First-principles data

We ran MVS on As2Au2BaPb (space group No. 164) (+1.6% biaxial strain in the (11-20) plane) and found that its D(E) averaged from about 0.2 eV below to about 0.2 eV above E_F is 0.142 states/eV per atom.
When ScIn2S4 (space group R-3m) (on the lattice of ScIn2Se4) is calculated with r2SCAN+D3(BJ), the D(E) averaged from about 0.2 eV below to about 0.2 eV above E_F is 0.503 states/eV per atom.
When Ta6W (space group No. 12) (+4.5% biaxial strain in the (010) plane, other dimensions held) is calculated with r2SCAN meta-GGA, the D(E) averaged from about 0.2 eV below to about 0.2 eV above E_F is 1.148 states/eV per atom, the strain energy is 92.71 meV atom⁻¹ and the average in-plane normal stress (+ tensile, − compressive) is 16.96 GPa.
When Ti5Al (space group Cmmm) (+0.8% biaxial strain in the (001) plane) is calculated with r2SCAN meta-GGA (remark: doubtful: the average over energy may be far from the value at the Fermi level itself, and can even change the other way), the D(E) averaged from about 0.2 eV below to about 0.2 eV above E_F is 1.181 states/eV per atom.
We ran r2SCAN meta-GGA on C5Mo2Ta2Zr (space group No. 12) (+2% biaxial strain in the (100) plane) and found that its D(E) averaged from about 0.2 eV below to about 0.2 eV above E_F is 0.220 states/eV per atom, its strain energy is 16.17 meV atom⁻¹ and its average in-plane normal stress (+ tensile, − compressive) is 11.04 GPa.
We ran DFT (PBEsol) on AgPt8 (space group No. 139) (on the lattice of Fe8Ag) and found that its D(E) averaged from about 0.2 eV below to about 0.2 eV above E_F is 0.656 states/eV per atom.
We ran MVS on D022 Al3V and found that its D(E) averaged from about 0.2 eV below to about 0.2 eV above E_F is 0.232 states/eV per atom and its mean Fermi velocity ⟨v_F⟩ is 2.239 10⁵ m/s.
We ran PBEsol+SOC on MoCo3Si2 (space group P4/mmm) and found that its D(E) averaged from about 0.2 eV below to about 0.2 eV above E_F is 0.751 states/eV per atom, its max. atomic spin moment m_s is 0.527 μ_B and its highest atom-resolved orbital moment m_L in absolute value is 0.013 μ_B.
We ran r2SCAN meta-GGA on B3Ru2 (space group No. 194) and found that its D(E) averaged from about 0.2 eV below to about 0.2 eV above E_F is 0.177 states/eV per atom.
When AuNi (space group No. 166) is calculated with WC, the D(E) averaged from about 0.2 eV below to about 0.2 eV above E_F is 1.322 states/eV per atom, the mean Fermi velocity ⟨v_F⟩ is 2.861 10⁵ m/s, the spin polarization P close to the Fermi level is -67.28 % and the max. atomic spin moment m_s is 0.458 μ_B.
We ran DFT (PBEsol) on Cu4InMg3 (space group No. 139) and found that its D(E) averaged from about 0.2 eV below to about 0.2 eV above E_F is 0.234 states/eV per atom, its Voigt–Reuss–Hill shear modulus is 47.73 GPa, its polycrystalline Young's modulus (Hill) is 120.6 GPa, its elastic modulus C11 is 170.1 GPa, its elastic modulus C12 is 16.39 GPa and its elastic modulus C13 is 69.39 GPa.
When AlOZr3 (space group No. 63) (+1% biaxial strain in the (001) plane) is calculated with HSE12, the D(E) averaged from about 0.2 eV below to about 0.2 eV above E_F is 0.377 states/eV per atom, the strain energy is 2.793 meV atom⁻¹ and the average in-plane normal stress (+ tensile, − compressive) is 2.600 GPa.